Simulation summary

* rhombohedral Ba$_{2}$RhNi (R3m, rhombohedral): HSE06 (remark: doubtful: it includes the strain energy of another functional's geometry) energy of formation -0.18 eV per atom
* tetragonal TaTiW$_{2}$Mo$_{2}$ (I4/mmm, tetragonal): HSE06 energy of formation -0.10 eV per atom
* triclinic RbK3Sn2I12 (No. 1): rSCAN (remark: doubtful: it includes the strain energy of another functional's geometry) energy of formation -1.14 eV per atom
* rhombohedral RhSb$_{3}$S$_{8}$ (R$\bar{3}$m, rhombohedral): rMS-RPBEl (remark: doubtful: it includes the strain energy of another functional's geometry) energy of formation -0.10 eV per atom
* monoclinic AsSBr (P2$_{1}$/m, monoclinic): r²SCAN+D3(BJ)-ATM energy of formation -0.41 eV per atom
* rhombohedral YMo$_{3}$WCu$_{3}$O$_{12}$ (R$\bar{3}$, rhombohedral): r2SCAN energy of formation -1.84 eV per atom
* rhombohedral Mo$_{3}$Si$_{5}$C$_{8}$ (R3m, rhombohedral): r2SCAN energy of formation 0.08 eV per atom
* trigonal Y$_{3}$AuZn$_{2}$ (P$\bar{3}$m1, trigonal): SevenNet-l3i5 (machine-learned potential) energy of formation -0.55 eV per atom
* tetragonal antiperovskite Li$_{2}$HOCl: SevenNet-l3i5+D3(BJ) (machine-learned potential) energy of formation -1.75 eV per atom
* Pt5S4 (P21/c): HSE06 (remark: doubtful: it includes the strain energy of another functional's geometry) energy of formation -0.44 eV per atom
* rhombohedral Ti$_{3}$VTe$_{8}$ (R$\bar{3}$m, rhombohedral), freestanding sheet, 1L nanosheet: PET-OMat-S (machine-learned potential) (remark: doubtful: it includes the strain energy of another functional's geometry) energy of formation -0.61 eV per atom
* AgPbAsS3 (P21/c): HSE06 (remark: doubtful: it includes the strain energy of another functional's geometry) energy of formation -0.32 eV per atom